First-principles data

Within PET-OMat-S (machine-learned potential), orthorhombic MoWSeTe3 (space group No. 25) (remark: doubtful: it includes the strain energy of another functional's geometry) is found to have a mixing energy relative to Mo2SeTe3 and W2SeTe3 in the Pmm2 structure of -3.613 meV atom⁻¹. Within PET-OMat-S (machine-learned potential), MoW3Se2Te6 (space group Pmm2) (remark: doubtful: it includes the strain energy of another functional's geometry) is found to have a mixing energy relative to Mo2SeTe3 and W2SeTe3 in the Pmm2 structure of 6.365 meV atom⁻¹.